DFT results

Calculations on NO on Si(100)-(2×1) with each dimer atom capped by a single H (coverage 0.85 per nm², reacted: its N on 2 Si, inserted into a surface bond, and in the surface 1 Si-Si bond opened) with r2SCAN+rVV10 (remark: not checked against measurements; other products may be lower) yield a reactive adsorption energy relative to the gas-phase molecule (negative = exothermic) of -1.43 eV.

With r2SCAN, we obtain for an O atom (bonded to 4 Zn; 2.68 Å from the defect) at an O vacancy (charge 0; the missing O was bonded to 2 In and 1 Zn; nearest metals In at 2.1 Å, In at 2.2 Å, Zn at 2.5 Å, Zn at 2.8 Å and Zn at 3.6 Å) in underdense amorphous InGaZnO4 of density 4.75 g/cm³ (remark: not checked against measurements; a learned potential made the glass; with the core hole its sign may differ) an initial-state O 1s binding energy relative to the average for oxygen in the defect-free film of 0.46 eV and a change in the atom's initial-state O 1s binding energy on introducing the defect of 0.56 eV.

Calculations on electron-induced ion-pair dissociation of gaseous FNO2 into O⁻ and a weakly bound FNO⁺ complex with ωB97M-V//ωB97X-D3(BJ) (remark: not checked against measurements) yield a thermochemical onset at 0 K of 13.25 eV.

With r2SCAN+rVV10, we obtain for atomic chlorine adsorbed on the AlN(10-10) surface with one OH on each topmost Al atom and one H on each topmost N atom (coverage 1.08 per nm²) (remark: the surface is metastable, as it has a lower form) a Q_Bader(adsorbate), net of -0.28 e, a VL shift upon adsorption of 0.45 eV and an adsorbate magnetic moment, Hirshfeld spin analysis, magnitude of 0.64 μ_B.

With PBE0-D3(BJ)//ωB97X-D3(BJ), we obtain for the metathesis reaction TiF4 + Al(C2H5)3 → Ti(C2H5)F3 + Al(C2H5)2F in the gas phase (remark: not checked against measurements) a reaction enthalpy ΔHr (298 K) of -20.5 kJ/mol.

Calculations on Mg at the Σ = 9 (114)[1-10] symmetric tilt grain boundary in bcc Mo (1.19 solute atoms per nm²) with RPBE (remark: the same calculation in r2SCAN missed its lab check) yield a ΔE_seg of the lowest-energy segregation site vs. the most stable bulk Mo site (negative = favourable) of -1.07 eV.

Calculations on AlH3Cl* → AlH3* + Cl* on the Al-terminated RuAl(100) surface with RPBE//rev-vdW-DF2 (remark: this method puts whole depositions too far uphill) yield a ΔrE for separately adsorbed species of 0.30 eV.

Calculations on gaseous CF3SO3 with ωB97M-V//ωB97X-D3(BJ) (remark: not checked against measurements) yield an adiabatic ionisation potential (AIP) for forming the rearranged cation of 8.43 eV.